First-principles data

Calculations on Sr2FeO3F (P4/nmm) (+1% biaxial strain in the (001) plane) with r2SCAN (remark: doubtful) yield a near-Fermi-level density of states (DOS, window half-width ≈ 0.4 eV) of 0.106 states/eV per atom and a spin polarization near the Fermi level of -40.18 %.